Calculated properties

bare, unpassivated (001) surface of the monoclinic polymorph of HfO$_{2}$, surface Hf atom (bonded to 6 O; 0.9 Å below the adsorbate-free surface's top heavy atom) beside reacted AlMe2(OiPr) (split into C4H10AlO (on Hf and O) and CH3 (on Hf)), adsorption density 0.95 nm⁻²
functional: PBEsol ΔSCF on r²SCAN+rVV10 geometries
remark: its lab check passed, but had no case like this; the surface is metastable, as it has a lower form; its calibration, in a metal, may not carry over; other products may be lower; less sure for a transition metal in a compound
BE(Hf 4f7/2) relative to E$_{vac}$ of the surface prior to adsorption (single-line experimental calibration): 21.85 eV